Calculated properties

Q: What does r2SCAN+rVV10 give for NbBi2 (space group I4/mcm)?
A: The interband ε2 (3 eV) is 26 and the interband ε2 (5 eV) is 10.

Q: What does DFT-r2SCAN give for IrHf<sub>6</sub>Se<sub>2</sub> (space group P-62m, No. 189)?
A: The interband ε2 (0.5 eV) is 52, the interband ε2 (0.75 eV) is 62, the interband ε2 (1 eV) is 42, the interband ε2 (1.25 eV) is 26, the interband ε2 (1.5 eV) is 33 and the interband ε2 (2 eV) is 25.

Q: What does DFT-r2SCAN give for Ni5SiSb (space group P4/mmm)?
A: The interband ε2 (3 eV) is 9.0 and the interband ε2 (5 eV) is 8.3.

Task: estimate the DFT-r2SCAN result for Fe<sub>3</sub>MnV<sub>4</sub> (space group P4/mmm, No. 123).
Answer: interband ε2 (3 eV) 24 and interband ε2 (5 eV) 9.9

Task: estimate the DFT-r2SCAN result for MoMgSc (space group P4/nmm, No. 129).
Answer: interband ε2 (3 eV) 14 and interband ε2 (5 eV) 8.2

Task: estimate the DFT-r2SCAN result for Fe2Pt3Cu2 (space group Cmmm).
Answer: interband ε2 (3 eV) 16 and interband ε2 (5 eV) 5.5

Q: What does DFT-r2SCAN give for Fe3Rh4 (space group I4/mmm)?
A: The interband ε2 (0.5 eV) is 46, the interband ε2 (0.75 eV) is 45, the interband ε2 (1 eV) is 49, the interband ε2 (1.25 eV) is 47, the interband ε2 (1.5 eV) is 42 and the interband ε2 (2 eV) is 25.

Task: estimate the DFT-r2SCAN result for WAlSi (space group Fdd2).
Answer: interband ε2 (3 eV) 15 and interband ε2 (5 eV) 21

Q: What does DFT-r2SCAN give for Zn<sub>2</sub>Ag<sub>3</sub>Ca<sub>3</sub> (space group Cmcm, No. 63)?
A: The interband ε2 (0.5 eV) is 113, the interband ε2 (0.75 eV) is 58, the interband ε2 (1 eV) is 39, the interband ε2 (1.25 eV) is 27, the interband ε2 (1.5 eV) is 19 and the interband ε2 (2 eV) is 11.

Task: estimate the DFT-r2SCAN result for Mg<sub>2</sub>Ho (space group P6<sub>3</sub>/mmc, No. 194).
Answer: interband ε2 (0.5 eV) 115, interband ε2 (0.75 eV) 59, interband ε2 (1 eV) 34, interband ε2 (1.25 eV) 18, interband ε2 (1.5 eV) 10 and interband ε2 (2 eV) 9.4

Q: What does r2SCAN+rVV10 give for PtPdSe<sub>4</sub> (space group C2/m, No. 12)?
A: The interband ε2 (3 eV) is 13 and the interband ε2 (5 eV) is 4.3.

Q: What does DFT-r2SCAN give for RhLaAsO (space group P4/nmm, No. 129)?
A: The interband ε2 (3 eV) is 11 and the interband ε2 (5 eV) is 6.5.

Task: estimate the DFT-r2SCAN result for Zn<sub>3</sub>Ni<sub>2</sub>Mg (space group P6/mmm, No. 191).
Answer: interband ε2 (0.5 eV) 64, interband ε2 (0.75 eV) 41, interband ε2 (1 eV) 26, interband ε2 (1.25 eV) 19, interband ε2 (1.5 eV) 15 and interband ε2 (2 eV) 13

Task: estimate the DFT-r2SCAN result for Pu5Ru3 (space group I4/mcm).
Answer: interband ε2 (3 eV) 21 and interband ε2 (5 eV) 9.6

Task: estimate the DFT-r2SCAN result for Y2Pt3AuGe4 (space group P-4m2).
Answer: interband ε2 (3 eV) 12 and interband ε2 (5 eV) 7.6

Task: estimate the DFT-r2SCAN result for Al<sub>4</sub>Ga<sub>2</sub>Ba<sub>3</sub> (space group C2/m, No. 12).
Answer: interband ε2 (0.5 eV) 39, interband ε2 (0.75 eV) 23, interband ε2 (1 eV) 21, interband ε2 (1.25 eV) 17, interband ε2 (1.5 eV) 16 and interband ε2 (2 eV) 16

Q: What does DFT-r2SCAN give for Au<sub>3</sub>Y<sub>2</sub>Si<sub>2</sub> (space group C2/m, No. 12)?
A: The interband ε2 (0.5 eV) is 25, the interband ε2 (0.75 eV) is 21, the interband ε2 (1 eV) is 19, the interband ε2 (1.25 eV) is 25, the interband ε2 (1.5 eV) is 22 and the interband ε2 (2 eV) is 22.

Q: What does DFT-r2SCAN give for Fe<sub>2</sub>TaZr (space group P4/mmm, No. 123)?
A: The interband ε2 (3 eV) is 20 and the interband ε2 (5 eV) is 14.

Task: estimate the DFT-r2SCAN result for AlPt<sub>6</sub>La<sub>2</sub>B (space group I4mm, No. 107).
Answer: interband ε2 (0.5 eV) 22, interband ε2 (0.75 eV) 36, interband ε2 (1 eV) 40, interband ε2 (1.25 eV) 38, interband ε2 (1.5 eV) 39 and interband ε2 (2 eV) 21

Q: What does DFT-r2SCAN give for Ga<sub>2</sub>CuMgSr (space group Imm2, No. 44)?
A: The interband ε2 (0.5 eV) is 44, the interband ε2 (0.75 eV) is 26, the interband ε2 (1 eV) is 18, the interband ε2 (1.25 eV) is 18, the interband ε2 (1.5 eV) is 21 and the interband ε2 (2 eV) is 17.

Task: estimate the DFT-r2SCAN result for ScMn2Al (space group P4mm).
Answer: interband ε2 (0.5 eV) 53, interband ε2 (0.75 eV) 37, interband ε2 (1 eV) 39, interband ε2 (1.25 eV) 30, interband ε2 (1.5 eV) 28 and interband ε2 (2 eV) 24

Task: estimate the r2SCAN+rVV10 result for La<sub>3</sub>SbI<sub>3</sub> (space group I4<sub>1</sub>32, No. 214).
Answer: interband ε2 (0.5 eV) 49, interband ε2 (0.75 eV) 29, interband ε2 (1 eV) 13, interband ε2 (1.25 eV) 6.2, interband ε2 (1.5 eV) 3.8 and interband ε2 (2 eV) 3.5

Task: estimate the DFT-r2SCAN result for Pd<sub>6</sub>Y<sub>2</sub>Ge (space group P-3m1, No. 164).
Answer: interband ε2 (0.5 eV) 45, interband ε2 (0.75 eV) 35, interband ε2 (1 eV) 23, interband ε2 (1.25 eV) 19, interband ε2 (1.5 eV) 20 and interband ε2 (2 eV) 21

Q: What does DFT-r2SCAN give for SnZnCa<sub>2</sub> (space group Amm2, No. 38)?
A: The interband ε2 (3 eV) is 9.7 and the interband ε2 (5 eV) is 6.1.

Q: What does DFT-r2SCAN give for Ta<sub>5</sub>TiC<sub>6</sub> (space group C2/m, No. 12)?
A: The interband ε2 (0.5 eV) is 24, the interband ε2 (0.75 eV) is 11, the interband ε2 (1 eV) is 11, the interband ε2 (1.25 eV) is 9.0, the interband ε2 (1.5 eV) is 8.4 and the interband ε2 (2 eV) is 7.7.

Task: estimate the DFT-r2SCAN result for Cu<sub>4</sub>Rh<sub>2</sub>La<sub>3</sub> (space group C2/m, No. 12).
Answer: interband ε2 (0.5 eV) 65, interband ε2 (0.75 eV) 38, interband ε2 (1 eV) 29, interband ε2 (1.25 eV) 21, interband ε2 (1.5 eV) 21 and interband ε2 (2 eV) 24

Task: estimate the DFT-r2SCAN result for La2NiPdN (space group P4/mmm).
Answer: interband ε2 (3 eV) 8.9 and interband ε2 (5 eV) 6.6

Q: What does DFT-r2SCAN give for Ni<sub>3</sub>La<sub>4</sub>Si (space group Pmm2, No. 25)?
A: The interband ε2 (0.5 eV) is 59, the interband ε2 (0.75 eV) is 42, the interband ε2 (1 eV) is 32, the interband ε2 (1.25 eV) is 27, the interband ε2 (1.5 eV) is 24 and the interband ε2 (2 eV) is 22.

Task: estimate the DFT-r2SCAN result for RhSc<sub>3</sub>C<sub>4</sub> (space group C2/m, No. 12).
Answer: interband ε2 (3 eV) 11 and interband ε2 (5 eV) 9.0

Q: What does DFT-r2SCAN give for GaPtPr (space group Pnma, No. 62)?
A: The interband ε2 (3 eV) is 9.4 and the interband ε2 (5 eV) is 8.5.

Q: What does DFT-r2SCAN give for NiBaP (space group Cmce, No. 64)?
A: The interband ε2 (0.5 eV) is 14, the interband ε2 (0.75 eV) is 18, the interband ε2 (1 eV) is 28, the interband ε2 (1.25 eV) is 28, the interband ε2 (1.5 eV) is 20 and the interband ε2 (2 eV) is 9.4.

Task: estimate the DFT-r2SCAN result for Ga<sub>2</sub>Pt<sub>3</sub>Sc (space group P6<sub>3</sub>/mmc, No. 194).
Answer: interband ε2 (0.5 eV) 50, interband ε2 (0.75 eV) 44, interband ε2 (1 eV) 40, interband ε2 (1.25 eV) 26, interband ε2 (1.5 eV) 17 and interband ε2 (2 eV) 11